DFT results

Compound  Space group  System  Method  Remark  Result  measured
InGaAl2Sb4  I-42m  -  r²SCAN  -  V/N 30.6 Å3/atom  -
V3Ta4B4C4  Immm  -  GGA-PBEsol  -  bulk modulus 321 GPa  -
B2AsP  P-4m2  -  r2SCAN+rVV10  -  ρ_calc 4.21 g/cc; energy relative to the most stable decomposition products 21 meV atom⁻¹; cohesive energy 5.09 eV/atom  -
Zr6Hf2N  P-3m1  (11-20) slab  r²SCAN  -  surface energy 1.88 J m⁻²  -
CuRuScTe  F-43m  -  HSE  -  theoretical bandgap 0.00 eV  -
Tl2Mg11Cd4Te16  Cm  -  r²SCAN  -  ρ_calc 4.63 g/cc; energy relative to the most stable decomposition products 42 meV atom⁻¹; cohesive energy 2.76 eV/atom  -
Mg3Te2I2  P-3m1  H interstitial  the study of a defect (r2SCAN+rVV10, against HSE06's band edges, with one trapped carrier's self-interaction removed)  -  defect formation energy for a midgap Fermi level, minimized over the allowed atomic chemical potentials 2.23 eV  -
Cu5O5N  P-1  -  r2SCAN+U+rVV10  -  formation energy per atom -0.64 eV/atom  -
Ni2Ga2Ge  P-3m1  (0001) surface, no spin  r²SCAN  -  surface energy 0.98 J m⁻²  -
Bi2Sr4O  I4mm  (110) slab  r2SCAN+rVV10  -  surface energy 0.74 J m⁻²  -
YNaGeS3  P2_1/m  -  r2SCAN+rVV10  -  formation energy per atom -1.48 eV/atom  -
tetraarsenic trisulfide (As4S3)  Pnma  (031) slab  r2SCAN+rVV10  -  surface energy 0.16 J m⁻²  -
YPbIO6  P-31c  -  r2SCAN+rVV10  -  magnetic moment per atom 0.00 Bohr magnetons per atom  -
ordered MgSe0.5S0.5  P-6m2  (10-11) slab  r2SCAN+rVV10  -  surface energy 0.86 J m⁻²  -
Hf8N5  P-4m2  -  r²SCAN  -  ρ_calc 13.42 g/cc; energy relative to the most stable decomposition products 76 meV atom⁻¹; cohesive energy 7.23 eV/atom; N(EF) 0.43 per eV per atom  -
V2Sc2O7  Fd-3m  -  r²SCAN  -  largest local moment 0.80 μ_B; volume magnetization μ0M 0.21 T; energy of the lowest non-ferromagnetic order relative to the ferromagnetic state 8 meV per magnetic atom  -
Co2FeAs3  Pnma  -  r²SCAN  -  ρ_calc 8.23 g/cc; energy relative to the most stable decomposition products 114 meV atom⁻¹; cohesive energy 3.94 eV/atom; N(EF) 0.35 per eV per atom  -
BeSr2Sb2  Pnma  -  r2SCAN+rVV10  -  V/N 30.4 Å3/atom  -
Al3FeZn2O8  R-3m  -  r2SCAN+U  -  theoretical min. direct gap 2.72 eV  -
ditantalum carbide (Ta2C)  P6_3mc  -  r²SCAN  -  formation energy per atom -0.66 eV/atom  Ta2C (P-3m1): formation enthalpy = -210 kJ/mol (298.15 K)
In2NaSbN4  Pmn2_1  -  r2SCAN+rVV10  -  magnetic moment per atom 0.00 Bohr magnetons per atom  -
YNi6Si6  P4/nbm  -  r²SCAN  -  formation energy per atom -0.39 eV/atom  -
PbSrSeS  P4/mmm  -  G0W0 with the Wannier-Mott model (from r2SCAN)  with the binding by the Wannier-Mott model  theoretical optical energy gap from BSE on top of G0W0 1.56 eV; G0W0-BSE energy of the first direct exciton 1.56 eV  -
SrLi2O2  P-3m1  (01-11) slab  r²SCAN  -  ionisation potential from a semi-local functional 4.01 eV; electron affinity (semilocal DFT) -0.83 eV  -
alpha-arsenic(II) sulfide  -  substitutional P impurity at the S site  r2SCAN+rVV10, against HSE06's band edges  -  deepest defect level measured from the nearest band edge 1.25 eV; donor ionization energy ΔED from the conduction band edge 1.79 eV; acceptor transition level relative to the valence band maximum 1.29 eV; classical capture barrier 1.64 eV; peak position of the acceptor luminescence band 1.10 eV  -
ordered Cs0.5Na0.5Se  P6_3/mmc  -  r2SCAN+rVV10  -  V/N 35.1 Å3/atom  -
tetragonal BiOCl  P4/nmm  -  DD-RSH-CAM with spin-orbit coupling  -  theoretical difference between the lowest direct and fundamental band gaps (E_dir − Eg) in DD-RSH-CAM 0.56 eV  -
SnIn6Pb11Te12I6  Cm  -  the single-layer tool (HSE06, on r2SCAN+rVV10's structure)  -  HSE06 energy gap of a single layer in vacuum 1.23 eV  -
Mg13NbV6F40  Pmmm  -  r2SCAN+U  -  bulk modulus 104 GPa  -
Cu3FeBa2As4  P4_2/mcm  -  r²SCAN  -  modulus of rigidity 30 GPa; Young's modulus of elasticity 78 GPa  -
K2ZnZrSe3S  Cm  -  r²SCAN  -  ion-clamped dielectric constant (r²SCAN) 6.14  -
Pd3Ni3Ta2  P2_1/m  -  r²SCAN  -  formation energy per atom -0.36 eV/atom  -